AlGa₃P₂As₂ (space group P1̄) was studied in DFT-LDA (remark: doubtful: it includes the strain energy of another functional's geometry), where its Ga₂PAs–Al₂PAs mixing energy (P21/m endmembers as reference) equals -5.266 meV/atom.